2×1-reconstructed Si(001), otherwise H-terminated, reaction CH3* + H* → CH4(g) (recombinative desorption) at neighbouring atoms of two dimers in one row (Si-CH3 and Si-H), 2.36 nm² cell
functional: transition-state theory on ωB97M-V//r²SCAN+rVV10 with a CCSD(T) cluster correction
remark: r2SCAN+rVV10 missed its lab check on barriers; a state with two lone dangling bonds may have a lower, spin-polarized form
log10 of the rate coefficient for crossing the barrier, in s⁻¹, at 400 °C: -11.8
log10 of the rate coefficient for crossing the barrier, in s⁻¹, at 600 °C: -6.1
log10 of the rate coefficient for crossing the barrier, in s⁻¹, at 800 °C: -2.4
log10 of the rate coefficient for crossing the barrier, in s⁻¹, at 1000 °C: 0.1

α-cristobalite SiO2(101) with 4.9 single silanols per nm², reaction O-HfBr3* + H2S → O-HfBr2(SH)* + HBr (co-reactant's ligand exchange; following O-H* + HfBr4 → O-HfBr3* + HBr; the grafted Hf is bonded to one O and one OH of the surface), 1.63 nm² cell
functional: transition-state theory on ωB97M-V//r²SCAN+rVV10
remark: r2SCAN+rVV10 missed its lab check on barriers; the products lie above the transition state
log10[k(300 °C)/s⁻¹], starting from the adsorbed state: 1.8
log10[k(400 °C)/s⁻¹], starting from the adsorbed state: 3.3

fluorinated α-Al2O3(0001), with 15.3 F per nm², ligand transfer F* + Al(CH3)3 → CH3* + AlF(CH3)2, which hands CH3 to a top Al atom (originally bonded to 3 O and 3 F), 1.37 nm² cell
functional: transition-state theory on r²SCAN+rVV10
remark: this method missed its lab check on barriers; a surface atom is also pulled from its site; the products lie above the transition state
log10 of the kinetic constant in s⁻¹ for the adsorbed molecule passing over the barrier at 150 °C: -3.8
log10 of the kinetic constant in s⁻¹ for the adsorbed molecule passing over the barrier at 250 °C: -0.6
log10 of the kinetic constant in s⁻¹ for the adsorbed molecule passing over the barrier at 350 °C: 1.6

clean Si(001)-2×1 with its outermost two layers replaced by Ge, reaction SiHCl3(g) → SiHCl2* + Cl* (dissociative adsorption; the two halves go to the two atoms of one dimer) at whichever two nearby dimer atoms give the lowest path (bare Ge and bare Ge), 2.36 nm² cell
functional: transition-state theory on r²SCAN+rVV10
remark: this method missed its lab check on barriers
log10[k(800 °C)/s⁻¹], starting from the adsorbed state: 9.8
log10[k(1000 °C)/s⁻¹], starting from the adsorbed state: 10.1